First-principles data

MS-B86bl predicts that NiPtAu8 [P4/m] has a formation energy of 0.04 eV/atom. DFT (r2SCAN) gives LaSc2In3N6 [P3m1] a formation energy of -0.86 eV/atom. hybrid DFT (HSE06) gives Pd6GeSi2 [P-62m] a formation energy of -0.80 eV/atom. mBEEF predicts that Hf4BN [Cmmm] (remark: doubtful: it includes the strain energy of another functional's geometry) has a formation energy of -0.78 eV/atom.